Computed values

When InBN2 in No. 160 is calculated with SCAN, the hole effective mass (harmonic mean over directions) is 0.354 m_e. We ran mBEEF on NbAl4 in No. 87 and found that its DOS near EF (about ±0.2 eV) is 0.500 states/eV per atom.